Calculated properties

With r2SCAN+rVV10, we obtain for I-42d ZnSnP2(100) on F-43m BeTe(100), fit 2 a work of separation of 1.85 J/m2, a minimum film–substrate interatomic distance of 2.18 Å and an interface dipole of -0.87 eV.

Calculations on CoSi2(110) contact to Si(110) with germanium substituted for silicon at the interface (1.59×10¹⁴/cm²) with DFT-HSE06 (remark: the contact is strongly strained; an idealized interface; the same calculation in r2SCAN failed its lab check) yield an E(Si site, interior of Si) − E(main interface site) of 0.01 eV, a site energy when replacing a host atom in the third silicon atomic layer, with the main interface site taken as zero of 0.00 eV, a ΔE (substituting for Si in Si atomic layer 2, relative to the main interface site) of 0.00 eV and a relative energy (Si site in bulk-like CoSi2 vs. main interface site) of 0.61 eV.

With r2SCAN+rVV10, we obtain for a film of ferroelectric orthorhombic ZrO2(210) on AlGaN2(100) [wurtzite (11-20)] a work of separation of 2.13 J/m2, a shortest distance across the interface of 1.81 Å and an interface dipole of -0.51 eV.

Calculations on I4/mcm TlSe(110) on Fd-3m Si(100) with r2SCAN+rVV10 with HSE06 band edges yield a VBO (TlSe − Si) of 0.35 eV and a CBO (TlSe − Si) of -0.24 eV.